{"formula": "L10 NiFe", "sg": "P4/mmm", "case": "+3.6% shear strain between [001] and [100]", "xc": "GGA-PBEsol", "remark": "without LO-TO splitting", "highest-frequency Γ mode without LO–TO splitting [cm⁻¹]": 304}
{"formula": "SnZr2S2Se4", "sg": "P3m1", "case": "at the lattice parameters of Zr2TiS2Se4", "xc": "rVV10", "remark": "without LO-TO splitting", "highest-frequency Γ mode without LO–TO splitting [cm⁻¹]": 319}
{"formula": "Heusler InAu2Y", "sg": "Fm-3m", "xc": "GGA-PBEsol", "remark": "without LO-TO splitting", "highest-frequency Γ mode without LO–TO splitting [cm⁻¹]": 152}
{"formula": "CuNaFrPo2", "sg": "I-4m2", "xc": "HSE", "remark": "without LO-TO splitting", "highest-frequency Γ mode without LO–TO splitting [cm⁻¹]": 206}
{"formula": "SiGe3O8", "sg": "P-4", "xc": "MACE-MPA-0 (machine-learned potential)", "remark": "without LO-TO splitting", "highest-frequency Γ mode without LO–TO splitting [cm⁻¹]": 987}
{"formula": "In2GaBBi2Sb2", "sg": "Pmm2", "xc": "GGA-PBEsol", "remark": "without LO-TO splitting", "highest-frequency Γ mode without LO–TO splitting [cm⁻¹]": 485}
{"formula": "InCsSe2", "sg": "C2/c", "xc": "r²SCAN", "remark": "without LO-TO splitting", "highest-frequency Γ mode without LO–TO splitting [cm⁻¹]": 241}
{"formula": "Al3B2As4Sb", "sg": "R3m", "xc": "PET-MAD-S 1.6 (machine-learned potential)", "remark": "without LO-TO splitting", "highest-frequency Γ mode without LO–TO splitting [cm⁻¹]": 655}